DFT results

| compound | space group | system | functional | remark | result |
|---|---|---|---|---|---|
| monoclinic YAl3N4 | Cm | Fe at the Al position (Fe(Al)), alloy with ordered site occupancy, 2a crystallographic site with 4 adjacent nitrogen atoms, 1.96 Å away on average | DD-RSH-CAM | less sure for a partly filled d or f shell; this method missed its lab check | (0/2+) thermodynamic transition level above the valence band edge 0.69 eV; (0/2+) thermodynamic transition level below the conduction band edge 3.58 eV; (-/0) thermodynamic transition level above the valence band edge 2.96 eV; (-/0) thermodynamic transition level below the conduction band edge 1.31 eV |
| monoclinic IGZO | P2/m | Ga interstitial (Ga(i)), Ga and Zn ordered in rows, charge +2, spin 1/2, about Cs symmetry, nucleus: Ga with 5 O at 1.86 to 2.03 Å, 4.85 Å from the atom with the most spin | DFT-HSE06 | this charge is never the stable one | nuclear quadrupole coupling constant (NQCC) of gallium-69 -20.1 MHz; EFG asymmetry parameter η 0.45; N↑ − N↓ in the atom's Voronoi cell 0.004 electrons; site-projected net spin of s character (PAW sphere) 0.002 electrons; site-projected net spin of p character (PAW sphere) 0.001 electrons; d-projected spin magnetization within the atom's PAW sphere 0.001 electrons |
| reaction SiO* → O* + Si* on Mo/Si-terminated tetragonal MoSi2(110) | - | - | rev-vdW-DF2 | not checked against measurements | reaction energy with each species adsorbed separately -0.46 eV |
| gas-phase oxidative addition Rh(C2H4)Cp + SiH2Cl2 → RhH(SiHCl2)(C2H4)Cp | - | - | PBE0-D3(BJ)//ωB97X-D3(BJ) | the same calculation in ωB97M-V missed its lab check on transition metals' reaction enthalpies | 298 K reaction enthalpy -207.8 kJ mol⁻¹ |
| Langmuir–Hinshelwood step MoCl4* + BH2* → MoCl3* + BH2Cl* on Mo(321) | - | - | harmonic transition-state theory on r2SCAN+rVV10//rev-vdW-DF2 | the same calculation in rev-vdW-DF2 missed its lab check on barriers; the barrier may be too low, as DFT didn't follow the whole path; a much lower path may exist; only an estimate, as no saddle converged; a reactant or product has no intact minimum | common logarithm of the rate constant of the forward reaction in s⁻¹ per site, at 200 °C and unit coverages -10.4; common logarithm of the rate constant of the forward reaction in s⁻¹ per site, at 300 °C and unit coverages -6.4; common logarithm of the rate constant of the forward reaction in s⁻¹ per site, at 400 °C and unit coverages -3.6 |
| unsupported (001) nanosheet comprising 6 cationic layers of orthorhombic Pca21-ZrO2 | - | polar c axis, 1 HF adsorbed on each surface per 27 Å² cell, surfaces labeled by the as-cut polarization | r2SCAN+rVV10 | not checked against measurements; the film left that phase as it relaxed, and what it became depends on the search | layer-resolved ECoN, cation layer 1 from the positive (P+) polar surface 5.9; layer-resolved ECoN, cation layer 2 from the positive (P+) polar surface 6.7; layer-resolved ECoN, cation layer 3 from the positive (P+) polar surface 6.7; layer-resolved ECoN, cation layer 4 from the positive (P+) polar surface 6.7; layer-resolved ECoN, cation layer 5 from the positive (P+) polar surface 6.6; layer-resolved ECoN, cation layer 6 from the positive (P+) polar surface 6.1 |
| S substituting for one Al atom at a depth of 5.3 Å in Al-terminated Al3Ta(110) | - | - | BEEF-vdW on rescaled rev-vdW-DF2 geometries | the same calculation in rev-vdW-DF2 missed its lab check on pure metals | substitution energy of S for Al (S referenced to gas-phase H2S minus H2, Al to solid Al) 1.86 eV |
| amorphous In2O3 | - | In atom (neighbours O at 2.08, 2.13, 2.15, 2.18 and 2.20 Å; nearest metal In at 3.25 Å; 2.57 Å from the defect) at interstitial H (charge +1; as a hydroxyl; nearest metals In at 2.6 Å, In at 2.6 Å, In at 2.7 Å, In at 3.1 Å and In at 3.3 Å) | r2SCAN ΔSCF | not checked against measurements; a learned potential made the glass; without the cell's charged background, about 0.2 eV higher per unit of positive charge | ΔBE(In 3d) relative to the In mean in the defect-free film 0.11 eV |
| h-BN on monolayer MoS2 | - | N atom (bonded to 3 B at 1.44 Å; 5.1 Å into the h-BN from the interface) in a stack | PBEsol ΔSCF on HSE06+D3(BJ) geometries | atoms' shifts narrowly missed their lab check; one small model of the interface | core-level N 1s binding-energy shift (relative to the mean line inside the h-BN) 0.00 eV; initial-state part of the N 1s shift (relative to the mean line inside the h-BN) 0.00 eV; final-state (screening) part of the N 1s shift (relative to the mean line inside the h-BN) 0.00 eV |
| anti-post-perovskite V3PN | - | - | DFT-PBEsol | not checked against measurements | ρ₀λ product along a (constant mean free path approximation) 8.98 ×10⁻¹⁶ Ω m²; (ρ₀λ)_b, constant mean free path 16.3 ×10⁻¹⁶ Ω m²; ρ₀λ product along c (constant mean free path approximation) 8.48 ×10⁻¹⁶ Ω m²; product of bulk resistivity and electron mean free path, averaged over current directions, with constant mean free path 10.3 ×10⁻¹⁶ Ω m² |
| zinc-blende Si0.5Ge0.5 | - | B at the Si position adjacent to a Ge vacancy (B(Si)–V(Ge)), atomically ordered alloy, net magnetization 1 μB/cell (q = 0), 0 μB/cell (q = -1) | HISS | the same atoms are lower as another defect; the spin is unsure; such barriers missed their lab check, and real ones can be far lower | classical electron-capture energy barrier from the crossing of the configuration-coordinate curves, initial charge 0 1.35 eV; Marcus barrier for electron capture in charge state 0 0.03 eV |
| surface reaction CH2NC(CH3)NC_ads → CHNC(CH3)NC_ads + H_ads on single-crystal Ir(111) | - | - | harmonic transition-state theory on RPBE//rev-vdW-DF2 | - | 200 °C forward rate constant, log10(k/s⁻¹) 8.5; 300 °C forward rate constant, log10(k/s⁻¹) 9.4; 400 °C forward rate constant, log10(k/s⁻¹) 10.0; common logarithm of the rate constant of the back reaction in s⁻¹ per site, at 300 °C and unit coverages 7.1 |
| Hf(OiPr)4 adsorbed on bare Cu2O(111) | - | coverage 0.81 × 10¹⁴ cm⁻², molecular state | HSE06-D3//r2SCAN+rVV10 | not checked against measurements; counts from the monomer, though the vapour can be largely dimers | adsorption energy (negative if bound) -4.37 eV |
| amorphous SiO2 with 4.1 OH per nm² | - | reaction Ru(acac)2(CO)2 → Ru(acac)2(CO)* + CO (Ru(acac)2(CO)2 = bis(acetylacetonato)dicarbonylruthenium) at a full inhibitor layer of (dimethylamino)trimethylsilane (bound by SiMe3(NMe2) + H* → SiC3H9* + C2H7N; 2.8 per nm²), 1.45 nm² cell | r2SCAN+rVV10 | not checked against measurements; one patch of a glass that a learned potential made; the separated products may be too high; the slab has a lower form | overall reaction energy, separated reactants to separated products 2.16 eV |
| the gas-phase protolysis BF3 + HCl → BClF2 + HF | - | - | transition-state theory with Eckart tunneling on ωB97M-V//ωB97X-D3(BJ) | this method missed its lab check on rates | log10 of the ratio of reaction rate to collision rate at 100 °C in the high-pressure limit -19.0; log10 of the ratio of reaction rate to collision rate at 200 °C in the high-pressure limit -15.8; log10 of the ratio of reaction rate to collision rate at 300 °C in the high-pressure limit -13.6; log10 of the ratio of reaction rate to collision rate at 400 °C in the high-pressure limit -12.1 |
| Al_W in a-Ni55W45 | - | mean across local environments, one per site | DFT-r2SCAN | a learned potential made the glass | QB(Al) 1.84 e; volume assigned to aluminum by Bader partitioning of the charge density 6.0 Å^3; μ(Al) 0.0 μB; shortest Al–X distance (X = any atom) 2.38 Å |